Crystal; Case; Method; Remark; Result
vitreous GeS₂; one Kr atom, most stable site in a single supercell, center 3.35 Å from the nearest unperturbed host atom, shortest guest–host distance d(Kr–S) = 3.43 Å, static; r2SCAN+rVV10; a learned potential made the glass; "highest harmonic vibrational wavenumber of the guest in the rigid glass 70 cm^-1; 2nd highest harmonic frequency from the guest-only partial Hessian 50 cm^-1; 3rd highest harmonic frequency of the guest (host atoms fixed) 30 cm^-1"
vitreous InGaZnO₄; one Kr atom, transition state at a single cell's bottleneck: centre to nearest atom of the empty glass 1.64 Å, shortest guest–glass separation Kr···Zn 2.60 Å; r2SCAN+rVV10; "a learned potential made the glass; bonds of the glass change; the gas only turns or shifts at the saddle; one of the path's saddles is unconfirmed, so the barrier may be too low; a lower path may be missing"; "highest harmonic vibrational wavenumber of the guest in the rigid glass 200 cm^-1; 2nd highest harmonic frequency from the guest-only partial Hessian 160 cm^-1"
vitreous As₂Se₃; one triplet O2 molecule, most stable site in a single supercell, center 2.8 Å from the nearest unperturbed host atom, shortest guest–host distance d(O–As) = 3.00 Å, static; r2SCAN+rVV10; "a learned potential made the glass; the search can miss sites where the gas takes an electron or reacts"; "highest harmonic vibrational wavenumber of the guest in the rigid glass 1550 cm^-1; 2nd highest harmonic frequency from the guest-only partial Hessian 130 cm^-1; 3rd highest harmonic frequency of the guest (host atoms fixed) 110 cm^-1; 4th highest harmonic normal-mode frequency of the gas species with the glass network fixed 80 cm^-1; 5th highest harmonic normal-mode frequency of the gas species with the glass network fixed 40 cm^-1"
normal-density amorphous SiO₂ generated by bond switching; one HCl molecule, transition state at a single cell's bottleneck: centre to nearest atom of the empty glass 2.49 Å, shortest guest–glass separation H···O 2.55 Å; r2SCAN+rVV10; "the glass is a bond-switching model; the gas only turns or shifts at the saddle; the top is approximate, as no saddle converged"; "highest harmonic vibrational wavenumber of the guest in the rigid glass 2930 cm^-1; 2nd highest harmonic frequency from the guest-only partial Hessian 370 cm^-1; 3rd highest harmonic frequency of the guest (host atoms fixed) 260 cm^-1; 4th highest harmonic normal-mode frequency of the gas species with the glass network fixed 210 cm^-1; 5th highest harmonic normal-mode frequency of the gas species with the glass network fixed 120 cm^-1"